DFT results

With ωB97M-V without VV10//ωB97X-D3(BJ), we obtain for gaseous YCl3(NH3) (name: amminetrichloroyttrium) an electric dipole moment of 5.01 D. With PBE0-D3(BJ), we obtain for gaseous SiMe3(NEt2) a molecular dipole moment of 0.32 D, a HOMO level of -5.93 eV, a calculated H-L gap of 5.69 eV, a ZPVE of 656.9 kJ mol⁻¹, a standard molar entropy at 298 K of 484 J/(mol K) and a harmonic vibrational frequency of the most intense IR band of 852 1/cm.